ordered Mg0.5Zn0.5O in P3m1, 4:4 superlattice / CHGNet 0.3.0 (machine-learned potential) / cell volume per atom 12.4 Å3/atom
VAl2SbO8 in P3m1, 2:2 superlattice / PBE / mass density 2.156 g cm⁻³ / mean NN distance 1.738 Å / a-axis length 5.785 Å / lattice parameter c 18.85 Å / average bond length from V to its 4 closest atoms 1.721 Å / average bond length from Sb to its 4 closest atoms 1.853 Å
ordered LiAg2Sn0.5Ge0.5 in P4/nmm, 2:2 superlattice / PET-OMat-S (machine-learned potential) / modulus of rigidity (Hill average) 17.03 GPa / Young's modulus (Voigt–Reuss–Hill average) 46.81 GPa / ν (Hill average) 0.374 / longitudinal wave velocity of the polycrystalline aggregate 3.369 km/s / polycrystalline shear wave velocity 1.510 km/s / Debye temperature (elastic) 194.6 K
CoNiSi4 in P4/mmm, 1 + 1 superlattice / PBE / electronic density of states near the Fermi level (within about 0.4 eV) 0.199 states/eV per atom
RuMo2TiN2 in Imm2 / PET-OMAD-S (machine-learned potential) / formation enthalpy -0.58 eV/atom
ordered ScTa0.5Nb0.5RuFe in Pma2, 2:2 superlattice / PBEsol / electronic density of states near the Fermi level (within about 0.4 eV) 0.460 states/eV per atom / spin polarisation of the electronic states near the Fermi level 12.89 %
ordered Ga0.5Al0.25In0.25As0.5Sb0.5 in Pm, 1:1 superlattice / PBEsol / mass density 5.196 g cm⁻³ / mean NN distance 2.522 Å / a-axis length 7.334 Å / b lattice parameter 4.242 Å / lattice parameter c 7.344 Å / lattice parameter β (conventional cell) 109.4 °
ZnCoRuGe in F-43m / PBEsol / cell volume per atom 12.3 Å3/atom
PdNiPt2Si4 in Pm, 2:2 superlattice / PBEsol (remark: doubtful: differences from other cells or methods may come from unequal k-meshes, smearings or other settings) / electronic density of states near the Fermi level (within about 0.4 eV) 0.279 states/eV per atom
ordered K0.5Li0.5Cl0.5I0.5 in R3m / PBEsol0 / calculated VBM–CBM gap 5.25 eV
PbSrPI, free-standing 2D crystal, bilayer, one layer rotated by 180°, Pb directly above P / r2SCAN+rVV10 (remark: doubtful) / E_vac − E_F 6.27 eV
ordered Ta0.5Nb1.5CN in Pmm2, 1:1 superlattice / MACE-MPA-0 (machine-learned potential) / K_0 330 GPa
Ni2FeMnGe2 in P-6m2, 2:2 superlattice / r2SCAN / total magnetic moment per atom 1.09 μB/atom
ordered In0.5Ga0.5As0.25Sb0.75 in Pmm2 / PBE / calculated VBM–CBM gap 0.00 eV
InS (indium monosulfide), free-standing 2D crystal, bilayer, 180° twist, S above a hollow site / PBE+D3(BJ) / VBM depth below vacuum 6.08 eV
SnSiO4 in Pmn21 / WC / calculated VBM–CBM gap 1.97 eV
Cu3Ga in P63/mmc / r2SCAN / electronic density of states near the Fermi level (within about 0.4 eV) 0.299 states/eV per atom
LaThZn4 in Pmma, 2 + 2 superlattice / MACE-MPA-0 (machine-learned potential) / formation enthalpy -0.32 eV/atom
ordered Ru2ZnSn0.5Ge0.5 in P4/mmm, 1:1 superlattice / PBEsol / calculated VBM–CBM gap 0.00 eV
BiAg2Ba2As in P-6m2, 1:1 superlattice / PBE / formation enthalpy -0.71 eV/atom
PtZrGe in F-43m / mBJ / hole conductivity effective mass (directional harmonic mean) 0.405 m₀
ordered NbAs0.5P0.5 in Imm2 / PBEsol / cell volume per atom 16.3 Å3/atom
PdPtTe4 in P2/m / AM05 / formation enthalpy -0.27 eV/atom
InNiCuAg in P4/mmm, 2:2 superlattice / PBEsol / electronic density of states near the Fermi level (within about 0.4 eV) 0.442 states/eV per atom
ordered Ta0.5Nb0.5C in P-3m1 / r2SCAN (remark: doubtful: it includes the strain energy of another functional's geometry) / formation enthalpy -0.60 eV/atom
ordered CaTe0.5Se0.5 in P4/nmm, 2:2 superlattice / PBEsol / hole conductivity effective mass (directional harmonic mean) 0.328 m₀
TiCrCo2Sb2 in R3m / LDA / electronic density of states near the Fermi level (within about 0.4 eV) 0.566 states/eV per atom / spin polarisation of the electronic states near the Fermi level 93.93 % / largest on-site spin moment 2.172 μB
MnPb2Se2Te in P3m1 / WC (remark: doubtful: it includes the strain energy of another functional's geometry) / formation enthalpy -0.39 eV/atom
CdZnSSe in P3m1 / PET-OMAD-S (machine-learned potential) / formation enthalpy -0.66 eV/atom
MoSeTe, free-standing 2D crystal, parallel-stacked bilayer, Te on top of Mo / PBE+D3(BJ) / a-axis length 3.393 Å / mean NN distance 2.599 Å / thickness d from the bottommost to the topmost atom 10.13 Å / centre-to-centre interlayer spacing 6.638 Å
Sb2SeTe2, sheet, two layers, turned 180°, Te over Sb / LDA / calculated smallest valence-to-conduction band gap at the same k-point 0.409 eV
ordered Al0.5Ga0.5P in P-4m2, 3:3 superlattice / MACE-MPA-0+D3(BJ) (machine-learned potential) / K_0 92 GPa